DFT results

| Compound | Symmetry | Case | Theory | Remark | Result |
|---|---|---|---|---|---|
| 4H-carborundum | P63mc, #186 | sulfur-for-carbon substitution (S_C), lowest-energy configuration for each charge state | HSE | not checked against measurements | lowest principal value of the elastic dipole (positive if it expands the crystal) (charge 0) 14.0 eV; middle principal value of the elastic dipole (positive if it expands the crystal) (charge 0) 14.8 eV; highest principal value of the elastic dipole (positive if it expands the crystal) (charge 0) 19.6 eV |
| monoclinic hafnium dioxide | - | zirconium-for-hafnium substitution (Zr_Hf), lowest-energy configuration for each charge state | r²SCAN | not checked against measurements | lowest principal value of the elastic dipole (positive if it expands the crystal) (charge 0) 0.8 eV; middle principal value of the elastic dipole (positive if it expands the crystal) (charge 0) 1.1 eV; highest principal value of the elastic dipole (positive if it expands the crystal) (charge 0) 1.4 eV |
| elemental silicon | - | hafnium in an interstitial position (Hf_i), ground-state configuration along the migration path | GGA-PBEsol | the same calculation in r2SCAN missed its lab check | lowest principal value of the elastic dipole (positive if it expands the crystal) (charge 0) 5.4 eV; middle principal value of the elastic dipole (positive if it expands the crystal) (charge 0) 5.4 eV; highest principal value of the elastic dipole (positive if it expands the crystal) (charge 0) 5.7 eV |
| C54-titanium disilicide | - | tantalum-for-titanium substitution (Ta_Ti) | GGA-PBEsol | not checked against measurements | lowest principal value of the elastic dipole (positive if it expands the crystal) 1.0 eV; middle principal value of the elastic dipole (positive if it expands the crystal) 1.0 eV; highest principal value of the elastic dipole (positive if it expands the crystal) 1.7 eV |
| gallium mononitride | - | tantalum in an interstitial position (Ta_i), ground-state configuration along the migration path | HSE | a rival form or path lies close; the supercell may bias an open shell's anisotropy; not checked against measurements | lowest principal value of the elastic dipole (positive if it expands the crystal) (charge +2, Fermi level at the valence band top) 23.0 eV; middle principal value of the elastic dipole (positive if it expands the crystal) (charge +2, Fermi level at the valence band top) 29.2 eV; highest principal value of the elastic dipole (positive if it expands the crystal) (charge +2, Fermi level at the valence band top) 31.8 eV |
| sapphire (aluminium oxide) | - | silicon-for-aluminum substitution neighboring a missing oxygen atom (Si_Al–v_O), lowest-energy configuration for each charge state | DD-r²SCAN | the supercell may bias an open shell's anisotropy; not checked against measurements | lowest principal value of the elastic dipole (positive if it expands the crystal) (charge -2, Fermi level at the valence band top) 4.4 eV; middle principal value of the elastic dipole (positive if it expands the crystal) (charge -2, Fermi level at the valence band top) 21.8 eV; highest principal value of the elastic dipole (positive if it expands the crystal) (charge -2, Fermi level at the valence band top) 39.7 eV |
| aluminium nitride | - | titanium-for-aluminum substitution neighboring hydrogen in an interstitial position (Ti_Al–H_i), lowest-energy configuration for each charge state | r²SCAN | not checked against measurements | lowest principal value of the elastic dipole (positive if it expands the crystal) (charge 0) 6.3 eV; middle principal value of the elastic dipole (positive if it expands the crystal) (charge 0) 7.7 eV; highest principal value of the elastic dipole (positive if it expands the crystal) (charge 0) 8.2 eV |
| tetragonal rutile tin(IV) oxide | - | missing oxygen atom (v_O), lowest-energy configuration for each charge state | r²SCAN | the supercell may bias an open shell's anisotropy; not checked against measurements | lowest principal value of the elastic dipole (positive if it expands the crystal) (charge +1, Fermi level at the valence band top) -0.7 eV; middle principal value of the elastic dipole (positive if it expands the crystal) (charge +1, Fermi level at the valence band top) 4.3 eV; highest principal value of the elastic dipole (positive if it expands the crystal) (charge +1, Fermi level at the valence band top) 4.4 eV |